First-principles data

Within harmonic transition-state theory on RPBE//rev-vdW-DF2, the reaction TiNI2* → TiI2* + N* on N/Ti-terminated TiN(100) (remark: a much lower path may exist) is found to have a log10 k<sub>f</sub>(200 °C) in s⁻¹ of -24.3, a log10 k<sub>f</sub>(300 °C) in s⁻¹ of -17.8, a log10 k<sub>f</sub>(400 °C) in s⁻¹ of -13.3 and a log₁₀(k_−1/s⁻¹), reverse step, per site with θ = 1 for each reacting adsorbate, T = 300 °C of 7.7.
ZnMe2 adsorbed on bare Ru(0001) (coverage 0.99 per nm², reacted: split into ZnCH3 (on Ru) and CH3 (on Ru), 1 Zn-C bond opened) was studied in rev-vdW-DF2 (remark: the same calculation in r2SCAN+rVV10 missed its lab check; other products may be lower), where its reactive adsorption energy E<sub>ads</sub> vs. gas-phase adsorbate (more negative = stronger binding) equals -2.21 eV.
layered hexagonal (held flat) AlN with Mg on 8.33% of the cation sites and Si on 8.33% of the cation sites (stress-free, one quasi-random Al40Mg4Si4N48 cell) was studied in r2SCAN+rVV10, where its CN_eff(Al) equals 4.6, its average first-shell bond length of Al equals 1.944 Å, its CN_eff(Mg) equals 4.8, its average first-shell bond length of Mg equals 2.052 Å, its CN_eff(Si) equals 4.7 and its average first-shell bond length of Si equals 1.847 Å.
Within transition-state theory on optB88-vdW//r2SCAN+rVV10, the reaction Mo(cht)(CO)3 → Mo(cht)(CO)2* + CO (Mo(cht)(CO)3 = tricarbonyl(cycloheptatriene)molybdenum) at a full inhibitor layer of acetic acid (bound by AcOH + OH* → C2H3O2* + H2O; 5.4 per nm²), less one molecule per cell, on a-Al<sub>2</sub>O<sub>3</sub> with a surface OH coverage of 7.2 per nm² (10 Pa gas pressure, 1.11 nm² cell) (remark: not checked against measurements; a spectator ligand has slipped on or left its metal; one patch of a glass that a learned potential made; the reference layer relaxed to a lower form; the slab has a lower form; with estimated vibrations) is found to have a base-10 logarithm of the unimolecular rate constant from the adsorbed state in s⁻¹ at 250 °C of -14.0.
Si-terminated PtSi(011) slab (axes b < a < c) carrying adsorbed CHCHCHCC was studied in r2SCAN+rVV10//rev-vdW-DF2 (remark: the same calculation in rev-vdW-DF2 missed its lab check; the surface itself rearranges), where its ΔE<sub>f</sub> [CH<sub>4</sub>(g)/H<sub>2</sub>(g) reference] equals 7.45 eV.
The reaction Cl* + H* → HCl(g) (recombinative desorption) at neighbouring atoms of two dimers in one row (Si-Cl and Si-H) on hydrogen-covered Si<sub>0.75</sub>Ge<sub>0.25</sub> (001) surface with 2×1 periodicity, apart from the reaction site, with in-plane lattice constrained to silicon (ε = −1.0%) (in-plane supercell area 2.36 nm²) was studied in HSE06-D3(BJ)//r2SCAN+rVV10 (remark: not checked against measurements; one random arrangement of the alloy), where its energy change of reaction, final state = separated products equals 3.20 eV.
one Xe atom on free-standing monolayer h-BN with a six-atom hole (one ring) whose 6 rim atoms each carry one H was studied in HSE06-D3(BJ) on r2SCAN+rVV10 geometries (remark: r2SCAN+rVV10 missed its lab check on the few such cases measured), where its E<sub>ad</sub> at the equilibrium physisorption distance (negative means bound) equals -0.193 eV.
a single Cu adatom on Cu(100) with Ag in a quarter of its top layer was studied in RPBE (remark: the same calculation in r2SCAN+rVV10 missed its lab check on metal adatoms; the added element's arrangement is assumed), where its adsorption energy relative to the free atom (negative = bound) equals -2.356 eV.
An In atom (bonded to 6 O; 3.17 Å from the defect) at interstitial H (charge -1; as a hydroxyl; nearest metals In at 2.6 Å, In at 2.8 Å, Zn at 2.8 Å, In at 2.9 Å and Zn at 3.0 Å) in amorphous In-Ga-Zn-O (In:Ga:Zn = 4:2:3) was studied in HSE06 on r2SCAN geometries (remark: such values missed their lab check, which had only other elements; a learned potential made the glass; it may ionize in a larger cell; metals trap two of the electrons, and in HSE06 such forms are almost never as stable as charge +1), where its QCC C_Q for In-115 equals 252 MHz.
the reaction C2H2* → 2 CH* on Si-terminated C49-TiSi2(021) (axes a < c < b) was studied in harmonic transition-state theory on optB88-vdW//rev-vdW-DF2 (remark: the same calculation in rev-vdW-DF2 missed its lab check on barriers), where its log10 k<sub>f</sub>(200 °C) in s⁻¹ equals 5.9, its log10 k<sub>f</sub>(300 °C) in s⁻¹ equals 7.2, its log10 k<sub>f</sub>(400 °C) in s⁻¹ equals 8.1, its log₁₀(k_−1/s⁻¹), reverse step, per site with θ = 1 for each reacting adsorbate, T = 300 °C equals -0.5 and its log10 of the reactive sticking coefficient at 300 °C equals 0.0.
Within r2SCAN+rVV10//rev-vdW-DF2, the splitting of surface-bound HCl into adsorbed chlorine and hydrogen atoms on W(110) (remark: the same calculation in rev-vdW-DF2 missed its lab check; the saddle is mainly another motion than the bond's breaking) is found to have a forward barrier E<sub>a</sub>,fwd, referenced to the adsorbed reactant of 0.02 eV and an E<sub>a</sub>,app (from the gas-phase reactant) of -0.41 eV.
incoming Cl atom adsorbed on Rh(111) with 6.0 Cl per nm² already on the surface (slab cell with a surface area of 1.01 nm²) was studied in r2SCAN+rVV10//rev-vdW-DF2 (remark: the same calculation in rev-vdW-DF2 missed its lab check on clean surfaces; the slab's lower magnetic state isn't used), where its E<sub>ads</sub> (negative if bound) equals -3.13 eV and its coverage-induced change in adsorption energy from the clean surface (positive if weaker) equals 0.68 eV.
Within r2SCAN, a complex of phosphorus on the silicon site and fluorine on the oxygen site in sinoite (Si<sub>2</sub>N<sub>2</sub>O) (charge state 0) (remark: such values missed their lab check) is found to have an initial-state O 1s core-level binding energy shift relative to the pristine crystal for an atom 4.1 Å from the defect center of -0.19 eV, an initial-state N 1s core-level binding energy shift relative to the pristine crystal for an atom 4.3 Å from the defect center of 0.05 eV and an initial-state N 1s core-level binding energy shift relative to the pristine crystal for an atom 6.6 Å from the defect center of -0.16 eV.
Within r2SCAN+rVV10, acetylacetone (enol) adsorbed on GaN(0001), with NH2 on three in four of the top Ga atoms and NH3 on the rest (not dissociated, surface concentration 0.95E14 cm-2) (remark: the slab has an unscreened polarization field) is found to have a shortest nonbonded distance from O of the adsorbed species to H of the substrate surface of 2.57 Å.
Within rev-vdW-DF2, gaseous Cu(C7H10F6NO)2 (C7H10F6NO has SMILES CNC(C)CC([O-])(C(F)(F)F)C(F)(F)F) (from the crystal with space group P2/c, 2 formula units per primitive cell) is found to have a permanent dipole moment of 1.98 D, a lowest harmonic frequency of 22 1/cm, an average Cu-O bond distance of 1.916 Å and an average Cu-N bond distance of 2.044 Å.
the reaction Sc(acac)* + H* → Sc* + Hacac* on Al/Sc-terminated Al3Sc(111) (Hacac: acetylacetone (enol), acac: acetylacetonate) was studied in rev-vdW-DF2 (remark: this method missed its lab check; the saddle is only one stage's, and another may be higher; the barrier may be too low, as DFT didn't follow the whole path; DFT didn't follow the whole path), where its transition-state energy relative to the separately adsorbed reactants equals 3.58 eV.